Calculated properties

compound	symmetry	case	functional	remark	result
GaAgP2S6	C2, No. 5	-	HLE17	-	electron effective mass 0.49 m_e
Y2SbAs	P4/mmm	-	PET-OMAD-S (machine-learned potential)	-	cell volume per atom 26 Å^3/atom
CaMg3C8	Immm	-	PBEsol	doubtful: the cell and its end members may not have kept one structure	energy of mixing ΔE_mix (reference states: MgC2 and CaC2, both in space group P42/mnm) 29.47 meV/atom
barium palladium arsenide Ba3PdAs4	Immm, No. 71	-	HSE06	-	enthalpy of formation -1.1 eV atom⁻¹
HfSSe	C2/m, No. 12	-	r²SCAN+rVV10	without LO-TO splitting	highest phonon wavenumber at q = 0 (without LO–TO splitting) 314 cm-1
CaAgIn2	R3m	-	MS0	-	density of states within about 0.2 eV of the Fermi energy 0.341 states/eV per atom; mean Fermi velocity ⟨vF⟩ 8.233 10⁵ m/s
Nb-Ti-Mo compound Nb3Ti2Mo4	P-3m1, No. 164	-	PBEsol	-	cell volume per atom 16 Å^3/atom
indium aluminum gallium nitride InAl2Ga3N6	P1, No. 1	-	MN15-L	-	hole effective mass mh* harmonically averaged over directions 0.518 m_e
Sc3LiIn3Si2	P-62m	on the lattice of Sc3CuIn3Si2	HSE06	-	calculated E_gap 0.0 eV
L10 CuAu	-	ε = +2% along [100], all other strain components zero	HSE06	doubtful	strain energy Es 4.210 meV/atom
MnAl5	P-62m	-	LDA	without LO-TO splitting	highest phonon wavenumber at q = 0 (without LO–TO splitting) 430 cm-1
KHI2	I4/mcm, No. 140	-	sX-LDA	-	cell volume per atom 32 Å^3/atom